We ran r2SCAN meta-GGA on NiPdPt2 in R3m and found that its Ni spin moment magnitude (with SOC) is 1.12 μ_B, its Pd spin moment magnitude (with SOC) is 0.29 μ_B, its Pt spin moment magnitude (with SOC) is 0.27 μ_B and its net spin magnetic moment including spin–orbit interaction is 1.86 μB per formula unit.